Simulation summary

- ScPd9Ag2 in P4/mmm, #123: r2SCAN optical absorption per unit volume of a small spherical particle in water between 400 and 700 nm 17 μm²/μm³, optical absorption per unit volume of a small spherical particle in water between 700 and 1350 nm 4.4 μm²/μm³
- Y2Ni3Si in P63/mmc: r2SCAN optical absorption per unit volume of a small spherical particle in water between 400 and 700 nm 14 μm²/μm³, optical absorption per unit volume of a small spherical particle in water between 700 and 1350 nm 4.8 μm²/μm³
- TiSnAs in P4/nmm, #129: r2SCAN optical absorption per unit volume of a small spherical particle in water between 400 and 700 nm 13 μm²/μm³, optical absorption per unit volume of a small spherical particle in water between 700 and 1350 nm 6.1 μm²/μm³
- Ag3Au3Zn2 in Cmcm, #63: r2SCAN optical absorption per unit volume of a small spherical particle in water between 400 and 700 nm 28 μm²/μm³, optical absorption per unit volume of a small spherical particle in water between 700 and 1350 nm 1.6 μm²/μm³
- Ag2MgAlTe4 in I-4: r2SCAN+rVV10 optical absorption per unit volume of a small spherical particle in water between 400 and 700 nm 2.3 μm²/μm³, optical absorption per unit volume of a small spherical particle in water between 700 and 1350 nm 12 μm²/μm³
- ScZnIn in P6_3mc, #186: r2SCAN optical absorption per unit volume of a small spherical particle in water between 400 and 700 nm 15 μm²/μm³, optical absorption per unit volume of a small spherical particle in water between 700 and 1350 nm 3.4 μm²/μm³
- BaPd5P3 in Cmcm, #63: r2SCAN optical absorption per unit volume of a small spherical particle in water between 400 and 700 nm 22 μm²/μm³, optical absorption per unit volume of a small spherical particle in water between 700 and 1350 nm 6.2 μm²/μm³
- IrBi4 in R-3m, #166: r2SCAN+rVV10 optical absorption per unit volume of a small spherical particle in water between 400 and 700 nm 10 μm²/μm³, optical absorption per unit volume of a small spherical particle in water between 700 and 1350 nm 3.8 μm²/μm³
- Ca3Ni2Sn3 in C2/m: r2SCAN optical absorption per unit volume of a small spherical particle in water between 400 and 700 nm 23 μm²/μm³, optical absorption per unit volume of a small spherical particle in water between 700 and 1350 nm 7.0 μm²/μm³
- SrGa6 in P4/mmm, #123: r2SCAN optical absorption per unit volume of a small spherical particle in water between 400 and 700 nm 11 μm²/μm³, optical absorption per unit volume of a small spherical particle in water between 700 and 1350 nm 3.5 μm²/μm³
- Ni5Cu2Ga in I4/mmm, #139: r2SCAN optical absorption per unit volume of a small spherical particle in water between 400 and 700 nm 18 μm²/μm³, optical absorption per unit volume of a small spherical particle in water between 700 and 1350 nm 3.4 μm²/μm³
- SnAsN in P21/c: r2SCAN+rVV10 optical absorption per unit volume of a small spherical particle in water between 400 and 700 nm 12 μm²/μm³, optical absorption per unit volume of a small spherical particle in water between 700 and 1350 nm 5.8 μm²/μm³
- Ti2TaCo3 in P4/mmm, #123: r2SCAN optical absorption per unit volume of a small spherical particle in water between 400 and 700 nm 8.4 μm²/μm³, optical absorption per unit volume of a small spherical particle in water between 700 and 1350 nm 5.8 μm²/μm³
- Nb2Pd9Te in P4/mmm, #123: r2SCAN optical absorption per unit volume of a small spherical particle in water between 400 and 700 nm 9.5 μm²/μm³, optical absorption per unit volume of a small spherical particle in water between 700 and 1350 nm 3.0 μm²/μm³
- Y3TiPd12 in P4/mmm, #123: r2SCAN optical absorption per unit volume of a small spherical particle in water between 400 and 700 nm 9.0 μm²/μm³, optical absorption per unit volume of a small spherical particle in water between 700 and 1350 nm 3.5 μm²/μm³
- ordered Sr0.5Ca0.5Sn3 in P-6m2, #187: r2SCAN optical absorption per unit volume of a small spherical particle in water between 400 and 700 nm 12 μm²/μm³, optical absorption per unit volume of a small spherical particle in water between 700 and 1350 nm 2.7 μm²/μm³